DFT results

Cl_O in a-InGaZnO4 (cooling rate 3 K/ps) (at an O site originally bonded to Zn at 1.98 Å, In at 2.15 Å, In at 2.17 Å, In at 2.19 Å) was studied in DD-PBE0 (remark: a learned potential made the glass; not checked against measurements; one site in one model; includes a lasting rearrangement of the glass), where its (+/-) level's depth below the conduction band minimum equals -0.58 eV.